Calculated properties

Task: estimate the r2SCAN on r2SCAN+rVV10 geometries result for a surface O atom (bonded to H and 2 Al, and to Al of the adsorbate; donating 2 H bonds to O; 0.1 Å above the adsorbate-free surface's top heavy atom) beside the adsorbed product of the step O-AlMe(OiPr)* + O3 → O-AlMe(OCMe2-OOOH)* (earlier: AlMe2(OiPr) monomer binds at O-H and loses Me as CH4) on surface-hydroxylated (0001) α-Al2O3 (areal density of bridging OH = 15.3 nm⁻²) (θ = 0.73 nm⁻²) (remark: the product may have lower forms).
Answer: Bader charge of O (ground state) -1.55 e and Bader charge of O (with the core hole, counting its charge) -0.95 e

Task: estimate the r2SCAN result for BAs (F-43m) with Zn on 1.56% of the B sites (5.7×10²⁰ cm⁻³) (periodic array of neutral dopants, at the undoped r2SCAN lattice, no spin-orbit coupling) (remark: not checked against measurements).
Answer: shift of the valence band edge on doping (aligned at the host's cores) 0.168 eV, spectral weight kept by the valence band edge 83 %, share of the valence band edge on Zn 4.6 %, shift of the conduction band edge on doping (aligned at the host's cores) 0.036 eV, spectral weight kept by the conduction band edge 98 % and share of the conduction band edge on Zn 0.6 %

Q: What does RPBE//rev-vdW-DF2 give for the dissociation of adsorbed MoBr4 into adsorbed MoBr3 and Br on the H-covered, Si-terminated Mo3Si(110) surface (14.8 H nm⁻²) (1.35 nm² surface supercell) (remark: the layer rearranges into a higher form than its reference, and a lower one may exist; an adsorbed state may be short-lived)?
A: The activation barrier from the adsorbed reactant is 0.44 eV.

Task: estimate the ωB97X-D3(BJ) result for the transition state of the gas-phase ligand exchange Ti(N(CH3)2)2Cl2 + SiH2Cl2 → Ti(N(CH3)2)Cl3 + SiH2ClN(CH3)2 (singlet path, step 2 of 2).
Answer: Ti-N distance (bond that the reaction breaks) 2.13 Å, Ti-N Mayer bond order (bond that the reaction breaks) 0.55, Si-Cl distance (bond that the reaction breaks) 2.35 Å, Si-Cl Mayer bond order (bond that the reaction breaks) 0.59, Ti-Cl distance (bond that the reaction forms) 2.45 Å and Ti-Cl Mayer bond order (bond that the reaction forms) 0.64

Task: estimate the HISS result for an Al vacancy near the interface of SiO2 on the polar faces of Al0.25Ga0.75N (3.1 Å into the Al0.25Ga0.75N from interface 1, the metal face, (0001), of Al0.25Ga0.75N against SiO2, at a site bonded to 4 N, Fermi level at the VBM of Al0.25Ga0.75N, against fcc Al) (remark: one site in one model; a hybrid's energy for a metal is a doubtful reference; not checked against measurements).
Answer: formation energy (charge 0) 9.14 eV and formation energy (charge -1) 10.87 eV

Task: estimate the ωB97M-V//ωB97X-D3(BJ) result for the gas-phase protolysis HfH3F + H2 → HfH4 + HF (remark: this method missed its lab check on transition metals' reaction enthalpies).
Answer: reaction enthalpy at 298 K 241.7 kJ/mol, Gibbs energy of reaction at 100 °C and 1 bar 238.5 kJ/mol, Gibbs energy of reaction at 200 °C and 1 bar 237.9 kJ/mol, Gibbs energy of reaction at 300 °C and 1 bar 237.3 kJ/mol and Gibbs energy of reaction at 400 °C and 1 bar 236.9 kJ/mol

Q: What does LAK on r2SCAN geometries give for an In atom (bonded to 5 O; 3.81 Å from the defect) at interstitial H (charge -1; as H on metal; nearest metals Zn at 1.7 Å, In at 1.8 Å, In at 2.6 Å, In at 3.3 Å and Ga at 3.7 Å) in amorphous mixed oxide of indium, gallium and zinc in the atomic proportions 3:2:1 (remark: such values missed their lab check, which had only other elements; a learned potential made the glass; usually not the lowest form at this charge)?
A: The quadrupole coupling C_Q of ¹¹⁵In is 197 MHz.

Q: What does binary-encounter-Bethe (BEB) theory on G0W0 levels//ωB97X-D3(BJ) give for gaseous SH (name: sulfanyl radical) (remark: not checked against measurements)?
A: The total electron-impact ionization cross section at 100 eV is 3.95 Å², the total electron-impact ionization cross section at 200 eV is 2.93 Å², the total electron-impact ionization cross section at 500 eV is 1.63 Å² and the total electron-impact ionization cross section at 1000 eV is 0.965 Å².

Task: estimate the harmonic transition-state theory on RPBE//rev-vdW-DF2 result for the reaction Hf(NH2)I3* → Hf(HI)(NH)I2* on Hf/N-terminated HfN(100).
Answer: log10 of the forward rate constant in s⁻¹ (200 °C) -10.7, log10 of the forward rate constant in s⁻¹ (300 °C) -6.3, log10 of the forward rate constant in s⁻¹ (400 °C) -3.2 and log10 of the backward rate constant in s⁻¹ (300 °C) 10.0

Task: estimate the ωB97M-V/SMD//B3LYP-D4 result for the third transition state in the aqueous cleavage of the Si-O bond of Si(OSiH3)3-OSiH3 (a cluster model of SiO2) by HF with H3PO4 (3 further explicit waters, etchant at 1 mol/L, its parts already together, associative path; at this point: Si-O breaks).
Answer: Si-O Wiberg bond order (bond to the leaving group) 0.17, intrinsic atomic orbital charge on the central Si 1.94 e and intrinsic atomic orbital charge on the leaving O -0.86 e

Q: What does DD-PBE0 on HSE06 geometries give for a vanadium atom occupying a silicon lattice site paired with interstitial fluorine in 4H-silicon carbide (space group P63mc) (4H polytype, charge +1, spin 1/2, on the quasi-cubic site of Si, about C1 symmetry, nucleus: C with 3 Si at 1.82 to 1.87 Å and 1 V at 1.99 Å, 1.99 Å from the atom with the most spin)?
A: The isotropic ¹³C hyperfine coupling a is -9.91 MHz, the axial ¹³C hyperfine coupling b (A∥ = a + 2b) is 2.90 MHz and the net spin on the atom (in its Voronoi cell) is 0.008 electrons.

Task: estimate the PBEsol result for the band of the scissor of NH2 bonded to Si (the lower in wavenumber of 2 such; one mode per cell) at the reacting site after the step N-H* + Hf(NMe2)4 → N-Hf(NMe2)3* + HNMe2 on β-Si3N4(10-10) covered with NH2 (4.5 nm⁻²) and NH (4.5 nm⁻²) (1.3 nm² supercell) (remark: not checked against measurements; the product may have lower forms; rough, from few k-points).
Answer: infrared intensity (per cell, summed over both in-plane directions) 5.4 km/mol

Task: estimate the HSE06 on r2SCAN geometries result for an O atom (bonded to 2 In and 1 Ga; 3.21 Å from the defect) at an O vacancy (charge 0; the missing O was bonded to 4 In; nearest metals In at 2.0 Å, In at 2.1 Å, In at 2.5 Å, In at 2.7 Å and Ga at 3.4 Å) in amorphous In-Ga-Zn oxide (In:Ga:Zn = 4:1:1) (remark: such values missed their lab check; a learned potential made the glass).
Answer: quadrupole coupling C_Q of ¹⁷O 5.51 MHz

Q: What does PW6B95-D3(BJ)//ωB97X-D3(BJ) give for the gas-phase reaction Hf(CH3O)(MeCp)2(CH3) + cyclo[OSiH2OSiH2] → Hf(OSiH2OSiH2(cyclo[C(CH3)CHCHCHCH]))(CH3O)(MeCp)(CH3) (second reactant: a molecular model of a siloxane ring of two Si; surface modeled: silica) (remark: not checked against measurements)?
A: The activation enthalpy at 298 K (from separated reactants, singlet path) is 66.6 kJ/mol.

Task: estimate the HSE06 on r2SCAN geometries result for a Zn atom (bonded to 5 O at 1.91 to 2.29 Å) in amorphous mixed oxide of indium, gallium and zinc in the atomic proportions 1:4:1 (defect-free, melt-quenched sample 3) (remark: such values missed their lab check; a learned potential made the glass).
Answer: quadrupole coupling C_Q of ⁶⁷Zn 17.0 MHz

Task: estimate the r2SCAN+rVV10//rev-vdW-DF2 result for the reaction HfF* + H* → Hf* + HF* on Si-terminated HfSi(210) (axes b < c < a) (remark: the same calculation in rev-vdW-DF2 missed its lab check; a lower minimum lies just before the saddle).
Answer: activation barrier from the separately adsorbed reactants 2.75 eV

Q: What does r2SCAN on HSE06 geometries give for C on O's site next to C on O's site in monoclinic ZrO2 (space group P21/c) (charge -1, spin 1/2, on the O site with 4 Zr at a mean 2.21 Å and the O site with 3 Zr at a mean 2.09 Å, about C1 symmetry, nucleus: O with 3 Zr at 2.03 to 2.16 Å, 2.99 Å from the atom with the most spin) (remark: this charge is never the stable one)?
A: The quadrupole coupling eQVzz/h of ¹⁷O is -0.42 MHz and the net spin on the atom (in its Voronoi cell) is 0.028 electrons.

Task: estimate the RPBE//r2SCAN+rVV10 result for the removal of one surface atom as Ag(g) on initially bare Ag(111), after adsorbing 20.8 F per nm² (0.86 nm² cell) (remark: not checked against measurements; a rebuilt layer, which a real surface needn't reach; an upper bound).
Answer: removal energy (at the easiest site found, with any ligands taken from the surface) 2.07 eV

Task: estimate the harmonic transition-state theory on RPBE//rev-vdW-DF2 result for the reaction Al(CH3CH(CH2)CH3)(Me-amd)* → Al(CH3CH(CH2)CH3)* + Me-amd* on Al/Cu-terminated η2-CuAl(001) (axes b < c < a) (Me-amd: N,N'-dimethylacetamidinate) (remark: a much lower path may exist).
Answer: log10 of the forward rate constant in s⁻¹ (200 °C) 5.1, log10 of the forward rate constant in s⁻¹ (300 °C) 6.7, log10 of the forward rate constant in s⁻¹ (400 °C) 7.8 and log10 of the backward rate constant in s⁻¹ (300 °C, per site at unit coverages) 3.9

Task: estimate the rev-vdW-DF2 result for an ordered monolayer of the alkyne C10H18 (R-C≡CH → RCC* + ½ H2, R = octyl) on clean Ir(111) single-crystal surface (remark: not checked against measurements; a thicker slab probably binds a little more strongly; a small difference, which magnifies errors).
Answer: reaction energy per added molecule (on going from 3.93 to 4.49 per nm², negative if favourable) -1.9 eV and reaction energy per added molecule (on going from 4.49 to 5.24 per nm², negative if favourable) -0.8 eV

Task: estimate the r2SCAN+rVV10//rev-vdW-DF2 result for the SiH3Cl* → SiH3* + Cl* elementary reaction on Si-terminated MnP-type RhSi ((011) facet, axes b < a < c) with an F precoverage of 10.1 per nm² (1.58 nm² surface supercell) (remark: the same calculation in rev-vdW-DF2 missed its lab check on clean surfaces' barriers; the surface itself rearranges; the layer rearranges into a lower form than its reference; an adsorbed state may be short-lived; the layer has a lower arrangement that the search missed; the barrier may be too high, as the path starts above the reactants' lowest state; counts from the reactant's rearranged layer; the top may be too high, as its layer is in a higher form than the reactant's; may include a further rebuilding of the surface; a lower path, on which other bonds change too, may exist; DFT didn't follow the whole path).
Answer: activation barrier from the adsorbed reactant 3.43 eV

Task: estimate the r2SCAN+rVV10 on r2SCAN geometries result for an Mo atom dissolved interstitially in amorphous GeSe (total charge +6, E_F halfway between the band edges, sample mean over cells with the metal at each cell's lowest-energy site) (remark: not checked against measurements; a learned potential made the glass; an electronic state is unsure).
Answer: solution energy (against bulk Mo) 3.60 eV and solution energy (against a free Mo atom) -2.39 eV

Q: What does DD-PBE0 on HSE06 geometries give for substitutional platinum paired with substitutional tin in diamond cubic silicon (space group Fd-3m) (q = -1, S = 1/2, approximately C1 symmetry) (remark: sensitive to the k-mesh)?
A: The net spin on all the Pt atoms is 0.21 electrons, the net spin on all the Si atoms is 0.78 electrons and the net spin on all the Sn atoms is 0.01 electrons.

Q: What does rev-vdW-DF2 give for the surface reaction PtF6(ads) + Si(CH3)3(ads) → PtF5(ads) + SiF(CH3)3(ads) on Pt(111) (remark: this method missed its lab check; the saddle is only one stage's, and another may be higher; a lower minimum lies just before the saddle; DFT didn't follow the whole path)?
A: The activation barrier from the separately adsorbed reactants is 0.58 eV.

Task: estimate the ωB97M-V//ωB97X-D3(BJ) result for gaseous Co(OAc)3 (name: tris(acetato)cobalt).
Answer: change in the cation's energy on relaxing from the neutral's geometry -0.21 eV

Q: What does r2SCAN with HSE06 band edges give for interstitial Ar in Al7BN8 (space group Cm) (an ordered alloy) (remark: the carriers may be the host's own; a lower state may be missing; the guest may have taken a host atom's site; a charge may not be stable; an unsure finite-size correction; the host's gap may be too narrow)?
A: The transition level above valence band (+4/+3) is 0.11 eV and the transition level below conduction band (+4/+3) is 4.98 eV.

Q: What does HSE06 give for an N vacancy with 2 F atoms added near the interface between Al2SiO5 and GaN(0001) (distance from interface 1 1.5 Å, within GaN, (0001) Ga-face in contact with Al2SiO5) (remark: one site in one model; not checked against measurements)?
A: The binding energy (positive if bound) relative to 2 separate atoms of interstitial F 5.1 Å into the GaN (Fermi level at the CBM of GaN) is 4.44 eV.

Task: estimate the r2SCAN+rVV10 result for a cluster of 5 rhenium atoms on the otherwise adsorbate-free (110) face of rutile TiO2 (no chemical reaction with the support) (remark: this method missed its lab check; depends on the slab's thickness).
Answer: energy of the heaped or upright form less the flat-lying form -1.88 eV

Q: What does r2SCAN+rVV10 give for aniline adsorbed on Ge(111), with one H on each top Ge atom (molecularly adsorbed at 0.80 per nm²)?
A: The net Bader charge on the adsorbate is 0.01 e and the vacuum level shift on adsorption is 0.15 eV.

Task: estimate the TASK on r2SCAN geometries result for InGaZnO4 (R3m) with W on 6.25% of the Zn sites (7.7×10²⁰ cm⁻³) (crystal with Ga and Zn in separate layers, periodic array of neutral dopants, at the undoped r2SCAN lattice, site symmetry 3m, no spin-orbit coupling) (remark: the same calculation in HSE06 missed its lab check).
Answer: rise of the absorption edge (undoped host with as many electrons in rigid bands) 1.362 eV, optical effective mass (undoped host with as many electrons in rigid bands) 0.507 m_e and unscreened plasma energy (undoped host with as many electrons in rigid bands) 2.04 eV

Task: estimate the transition-state theory on RPBE//r2SCAN+rVV10 result for the reaction O-Si(SiCl3)Cl2* + glycol → O-Si(SiCl3)Cl(OCH2CH2OH)* + HCl (co-reactant's ligand exchange; following O-H* + Si2Cl6 → O-Si(SiCl3)Cl2* + HCl; the grafted Si is bonded to one O of the surface; SiCl3 = trichlorosilyl) on hydroxylated α-cristobalite SiO2(101) (single silanols, 4.9 OH/nm²) (1.63 nm² surface cell) (remark: r2SCAN+rVV10 missed its lab check on barriers; a higher saddle may lie on the way).
Answer: log10 of the rate of crossing the barrier in s⁻¹ (from the gas at 1 Torr, per free site, 100 °C) -10.7, log10 of the rate of crossing the barrier in s⁻¹ (from the gas at 1 Torr, per free site, 200 °C) -8.8, log10 of the rate of crossing the barrier in s⁻¹ (from the gas at 1 Torr, per free site, 300 °C) -7.6 and log10 of the rate of crossing the barrier in s⁻¹ (from the gas at 1 Torr, per free site, 400 °C) -6.7

Task: estimate the r2SCAN result for As on Ga's site with added H near the interface of Al2O3 on cation-terminated In0.5Ga0.5As(001) (9.3 Å inside In0.5Ga0.5As from interface 2, where its bottom cation-terminated (001) surface meets Al2O3) (remark: one site in one model; one charge is only metastable; the passivant doesn't stay bonded at the defect; the same calculation in HSE06 missed its lab check).
Answer: transition level above valence band of In0.5Ga0.5As (+1/0) 0.44 eV and transition level above valence band of In0.5Ga0.5As (+1/-1) 0.44 eV